DFT results

gaseous As(NEt2)2(OH), name: bis(diethylamino)(hydroxy)arsine by B2GP-PLYP-D3(BJ)//ωB97X-D3(BJ) (remark: not checked against measurements) -> vertical ionization energy 7.70 eV, adiabatic ionization energy 7.18 eV
sapphire (aluminum oxide), substitutional sulfur impurity at the oxygen site (S_O), charge +4, S relaxed off the site, like an interstitial beside a vacancy by hybrid DFT (HSE06) -> distance from S to Al (the 3rd nearest Al among the neighbors of S and of its starting site) 2.92 Å, stretching force constant between S and Al (the 3rd nearest Al among the neighbors of S and of its starting site) 1.6 eV/Å², distance from S to Al (the 4th nearest Al among the neighbors of S and of its starting site) 3.28 Å, stretching force constant between S and Al (the 4th nearest Al among the neighbors of S and of its starting site) 1.1 eV/Å²
N vacancy with added F near the interface of Si3N4 on the polar faces of GaN, 6.0 Å into the GaN from interface 2, the N face, (000-1), of GaN against Si3N4 by hybrid DFT (HSE06) (remark: one site in one model; this method missed its lab check) -> isotropic Ga-69 hyperfine coupling of the atom with the most spin (charge state +1) 1911.4 MHz
ordered Mg0.125Zn0.875Se (space group F-43m, #216), substitutional boron impurity at the magnesium site (B_Mg), an ordered alloy by hybrid DFT (HSE06) (remark: this method missed its lab check) -> highest stable charge 1 e, lowest stable charge 0.00 e
amorphous indium-gallium oxide (2:1 In:Ga), Ga atom (bonded to 5 O; 2.37 Å from the defect) at interstitial H (charge +1; as a hydroxyl; nearest metals Ga at 2.4 Å, In at 2.6 Å, Ga at 2.7 Å, In at 2.7 Å and Ga at 2.8 Å) by LAK on r²SCAN geometries (remark: such values missed their lab check; a learned potential made the glass) -> quadrupole coupling C_Q of ⁷¹Ga -29.1 MHz
the reaction cyclo[CH(SiI)CHCHCHCH]* → cyclo[CH(Si)CHCHCHCH]* + I* on Ni/Si-terminated NiSi(010) (axes b < a < c) by harmonic transition-state theory on r²SCAN+rVV10//rev-vdW-DF2 (remark: the same calculation in rev-vdW-DF2 missed its lab check on barriers; the saddle has no imaginary mode on a rigid slab) -> log10 of the forward rate constant in s⁻¹ (200 °C) 8.6, log10 of the forward rate constant in s⁻¹ (300 °C) 9.3, log10 of the forward rate constant in s⁻¹ (400 °C) 9.8, log10 of the backward rate constant in s⁻¹ (300 °C, per site at unit coverages) 7.9
glassy Si2N2O, reaction Si-N + H2S → Si-SH + H-N of one molecule with one Si-N bond, at one 1.87 Å bond picked for a low transition state and for a low product, with the attacked Si bonded to 1 O and 3 N, and the leaving N to 3 Si at angles of 89° and 153° to the bond by r²SCAN on r²SCAN+rVV10 geometries (remark: not checked against measurements; a learned potential made the glass) -> energy of the molecule beside the bond before it reacts (relative to the free gas and the empty glass) 0.81 eV
amorphous InGaZnO_x (In/Ga/Zn molar ratio 10/1/1), In atom (bonded to 6 O; 3.49 Å from the defect) at interstitial H (charge -1; as H on metal; nearest metals In at 1.8 Å, Zn at 2.7 Å, In at 2.9 Å, In at 3.3 Å and Ga at 3.3 Å) by DFT (r2SCAN) (remark: not checked against measurements; a learned potential made the glass; the structure isn't a minimum in HSE06; usually not the lowest form at this charge; without the cell's charged background, about 0.2 eV higher per unit of positive charge; with the core hole its sign may differ) -> initial-state In 1s binding-energy shift (relative to its element's mean in the defect-free film) 0.22 eV, initial-state In 1s binding-energy shift (relative to the same atom without the defect) 0.01 eV
the reaction TiF4(g) + 3 SiH4(g) → TiSi2(s) + SiF4(g) + 6 H2(g) by optB88-vdW//rev-vdW-DF2 (remark: this method missed its lab check, putting depositions too far uphill) -> electronic reaction energy -1.07 eV, reaction free energy with each gas at 1 bar (200 °C) -2.46 eV, reaction free energy with each gas at 1 bar (300 °C) -2.72 eV, reaction free energy with each gas at 1 bar (400 °C) -3.00 eV
Si(100)-(2×1), with one H on each dimer atom, C atom (in C4H10O2Sb; bonded to 2 H, O and C; one of 2 alike) of the adsorbed product of the step Si-H* + Sb(OEt)3 → Si-Sb(OEt)2* + EtOH, coverage 0.85 per nm² by PBEsol ΔSCF on r²SCAN+rVV10 geometries (remark: not checked against measurements; the product may have lower forms; less sure, as electrons probably drifted into a level that the hole pulls down) -> core-level C 1s binding-energy shift (relative to C bonded to 2 H, O and C in gaseous Sb(OEt)3) -1.20 eV
AlMo3 (space group Pm-3n, #223), chromium diffusing by the vacancy mechanism, on Mo's site, paired with a vacancy of Mo by optB86b-vdW on r²SCAN geometries -> magnetic moment of Cr (in the lowest state) 0 μB
baddeleyite-type hafnia, tantalum–indium defect pair (Ta_Hf–In_Hf), charge -1, spin 1/2, about C1 symmetry, nucleus: Hf with 7 O at 2.04 to 2.24 Å, 3.41 Å from the atom with the most spin by PBEsol on HSE06 geometries (remark: hardly checked against measurements for such a metal; the isotropic part lacks core polarization) -> isotropic ¹⁷⁷Hf hyperfine coupling a 26.4 MHz, axial ¹⁷⁷Hf hyperfine coupling b (A∥ = a + 2b) -0.58 MHz
near-interface C_Si centre for SiO2 on the polar faces of 4H-SiC, interface model 3, 1.6 Å into the 4H-SiC from interface 2, the C face, (000-1), of 4H-SiC against SiO2, at a site bonded to 4 C by hybrid DFT (HSE06) (remark: one site in one model; a metastable level; includes a wider rearrangement of the stack; this method missed its lab check; includes rebonding) -> vertical level above valence band of 4H-SiC (charge -2 to -1) 2.05 eV, relaxation energy after the vertical transition (charge -2 to -1) 0.86 eV, mass-weighted displacement ΔQ between the charge states (-1/-2) 6.2 amu^½ Å
CdS (space group P63mc), wurtzite structure, in shear on (0001) along [2-1-10], other stresses relaxed by RPBE -> true shear stress (at 1.4% shear strain) 0.21 GPa, true shear stress (at 3.5% shear strain) 0.53 GPa, true shear stress (at 7% shear strain) 1.04 GPa, true shear stress (at 10.5% shear strain) 1.52 GPa, true shear stress (at 14% shear strain) 1.97 GPa, true shear stress (at 17.5% shear strain) 2.36 GPa
reaction 1/2 [NiCl2]2(g) → Ni(s) + Cl2(g) by rev-vdW-DF2 (remark: this method missed its lab check, putting depositions too far uphill) -> electronic reaction energy 0.83 eV, reaction free energy with each gas at 1 bar (200 °C) 0.70 eV, reaction free energy with each gas at 1 bar (300 °C) 0.68 eV, reaction free energy with each gas at 1 bar (400 °C) 0.66 eV
the reaction Mo((CH3)3CN)2(N(CH3)2)2* → Mo(CH3C(CH2)(CH3)N)((CH3)3CN)(N(CH3)2)2* + H* on Mo(321) precovered with 5.4 CO per nm², 1.67 nm² cell by optB88-vdW//rev-vdW-DF2 (remark: the same calculation in rev-vdW-DF2 missed its lab check on clean surfaces' barriers) -> activation barrier from the adsorbed reactant 0.71 eV, energy of the transition state relative to the gas-phase reactant -2.81 eV, energy of the transition state less that on the clean surface, both relative to the gas 1.24 eV
single Pt adatom on 4H-SiC(0001), with one H on each top Si atom by HSE06//r²SCAN+rVV10 (remark: the same calculation in r2SCAN+rVV10 missed its lab check on barriers; it has partly or wholly broken a bond of the surface) -> hopping diffusion barrier in the easiest direction 0.272 eV
F-decorated V_O near the interface of SiO2 on Si0.75Ge0.25(110) strained to match Si, 0.3 Å into the amorphous SiO2 from interface 1 by hybrid DFT (HSE06) (remark: one site in one model; this method missed its lab check) -> transition level above valence band of Si0.75Ge0.25 (+1/-1) 0.65 eV
excess Ta atom in non-crystalline TiB2, relaxed from the largest voids, mean over sites by PBEsol on r²SCAN geometries (remark: not checked against measurements; a learned potential made the glass; the glass settled further at some sites) -> solution energy (against bulk Ta) -1.45 eV
bare β-Mo2N(001), ordered monolayer of the thiol C6H6S (R-SH → RS* + ½ H2, R = phenyl), 3.69 molecules per nm², 2 per cell by BEEF-vdW on rev-vdW-DF2 geometries (remark: this kind of calculation missed its lab check; r2SCAN+rVV10's magnetism here may be an artefact; such changes were mostly too negative; a ring has leant over, and binds through its carbons) -> change in work function on coating -0.72 eV
ZrF4* + AlH2* → AlH2F* + ZrF3* on the Al-terminated (110) surface of D0₂₃ ZrAl3 by r²SCAN+rVV10//rev-vdW-DF2 (remark: the same calculation in rev-vdW-DF2 missed its lab check) -> activation barrier from the separately adsorbed reactants 0.84 eV
ring-opening step cyclo[C(O)CCHCHCCCH2CH2]* -> CHCHCC(O)CH2CH2CC* on the Ir(100) surface by harmonic transition-state theory on RPBE//rev-vdW-DF2 -> log10 of the forward rate constant in s⁻¹ (200 °C) 4.4, log10 of the forward rate constant in s⁻¹ (300 °C) 6.0, log10 of the forward rate constant in s⁻¹ (400 °C) 7.1, log10 of the backward rate constant in s⁻¹ (300 °C) -0.6
GaN, layered hexagonal, buckling suppressed by constraint, cation-site dopants Mg (16.7%) and Hf (16.7%), clamped to the wurtzite phase's (0001) plane at -2% biaxial strain, one quasi-random Ga32Mg8Hf8N48 cell by r²SCAN+rVV10 (remark: not checked against measurements) -> lattice constant a 3.213 Å, lattice constant c 5.096 Å
PZT 50/50 (Pb2ZrTiO6) (space group R3m, #160), substitutional rhenium impurity at the zirconium site (Re_Zr) by DFT (r2SCAN) -> distance from the Re atom to its nearest neighbour, O (charge +3) 1.81 Å, displacement of the Re atom from the lattice site (charge +3) 0.13 Å, distance from the Re atom to its nearest neighbour, O (charge +2) 1.78 Å, displacement of the Re atom from the lattice site (charge +2) 0.12 Å, distance from the Re atom to its nearest neighbour, O (charge +1) 1.87 Å, displacement of the Re atom from the lattice site (charge +1) 0.11 Å
(111)Si/SiO2 structure, O atom (bonded to 2 Si at 1.59 to 1.78 Å with an angle of 120°; 2.3 Å from the defect's centre; 5.8 Å into the amorphous SiO2 from the other interface) at interstitial H (charge -1; 6.0 Å into the amorphous SiO2 from the interface) in a stack by r²SCAN ΔSCF on HSE06 geometries (remark: atoms' shifts narrowly missed their lab check; one small model of the interface) -> core-level O 1s binding-energy shift (relative to the same atom without the defect) -2.54 eV
2H-aluminum nitride, vacancy–lithium defect pair (V_N–Li_Al), charge 0, spin 1/2, about Cs symmetry, nucleus: N with 4 Al at 1.85 to 1.91 Å, 1.85 Å from the atom with the most spin, mean of 2 alike, the lower in isotropic coupling's size of 2 such by r²SCAN on HSE06 geometries (remark: in a test radical the isotropic part was over 25% off the all-electron value) -> isotropic ¹⁴N hyperfine coupling a 6.25 MHz, axial ¹⁴N hyperfine coupling b (A∥ = a + 2b) 1.61 MHz
Ga and Gd co-doped wurtzite AlN (12.5% and 12.5% of cation sites, respectively), stress-free, one quasi-random Al36Ga6Gd6N48 cell, uniform polarization reversal through the layered hexagonal structure by DFT (PBEsol) -> spontaneous polarization (half the charge switched along c) 124.7 μC/cm²
B4 zinc(II) oxide, substitutional palladium impurity at the zinc site (Pd_Zn), charge +1, 3 unpaired electrons, no free-carrier scattering, 1e20 defects/cm³ by HSE06 (partly with r²SCAN force constants) + T-matrix and Boltzmann transport (remark: the same calculation in r2SCAN missed its lab check on dopants that give free carriers; the defect's scattering is probably a little low; leaves out scattering by the defect's spin or reorientation; the longest shear waves are probably too slow) -> mean phonon-defect scattering rate (0.5 THz) 0.018 ns⁻¹, mean phonon-defect scattering rate (1 THz) 0.30 ns⁻¹
the reaction CHCC* → CH* + C2* on Al/Cu-terminated θ-CuAl2(101) by optB88-vdW//rev-vdW-DF2 (remark: the same calculation in rev-vdW-DF2 missed its lab check; the surface itself rearranges) -> activation barrier from the adsorbed reactant 1.37 eV
bare Co(0001), Cl atom (bonded to B, and to Co of the surface; one of 3 alike) of intact adsorbed BCl3, coverage 1.19 per nm² by RPBE ΔSCF on r²SCAN+rVV10 geometries (remark: its lab check passed, but had no case like this; at best metastable, as a reacted form is lower) -> core-level Cl 2p3/2 binding energy (from the Fermi level, calibrated to one measured line) 199.17 eV
zincblende zinc telluride, substitutional chlorine impurity at the tellurium site (Cl_Te), net spin 1 μB at charge 0 and 0 μB at charge -1 by r²SCAN + one-dimensional multiphonon theory with HSE06 coupling (remark: one charge is never the lowest (negative U); one vibration describes it poorly; such values missed their lab check badly, and real capture can be far faster) -> direct multiphonon capture cross-section at 300 K (electron capture at charge 0) 4.7e-17 cm²
gaseous SiH2ISiHClI by ωB97X-D3(BJ) -> dipole moment 0.79 D